Computed values

Formula & Symmetry & System & Functional & Remark & Frequency of resonant phonon scattering [THz] \\
\hline
4H-SiC & P63mc & Sn on Si's site, 4H polytype, hexagonal (h) Si site, neutral & HSE06 (partly with r2SCAN force constants) + T-matrix & not checked against measurements; from a small supercell, whose images affect the defect strongly & 4.7 \\